Simulation summary

crystal & symmetry & system & theory & length of lattice vector a [Å] & cell parameter along the b axis [Å] & c [Å] & theoretical density [g cm⁻³] & average nearest-neighbor distance [Å] & minimum first-shell coordination distance d$_{min}$ of H [Å] \\
\hline
Sn$_{2}$H$_{2}$Cl$_{4}$ & P2$_{1}$/c & at 0.5 GPa & r2SCAN+rVV10 & 7.475 & 6.092 & 8.630 & 3.368 & 2.021 & 1.697 \\